Simulation summary

Calculations on S on O's site in monoclinic ZrO2 (space group P21/c) (charge +2, on the O site with 3 Zr at 2.05 to 2.16 Å, atom: O with 1 S at 1.70 Å and 3 Zr at 2.18 to 2.28 Å, 1.7 Å from the defect) with HSE06 ΔSCF on r²SCAN geometries (remark: such values missed their lab check) yield an O 1s binding energy shift with respect to the corresponding site in the pristine bulk of 2.62 eV and an O 1s core-level binding energy shift relative to the average over O sites in the perfect crystal of 2.37 eV.
Calculations on an O atom (neighbours In at 2.05 Å (which has 5 O), In at 2.11 Å (6 O), Zn at 2.16 Å (5 O), In at 2.19 Å (6 O)) in amorphous In-Ga-Zn oxide (In:Ga:Zn = 4:1:1) (defect-free, quenched sample 3) with LAK ΔSCF on r²SCAN geometries (remark: not checked against measurements; a learned potential made the glass) yield a ΔBE(O 1s) relative to the O mean in the defect-free film of 0.12 eV.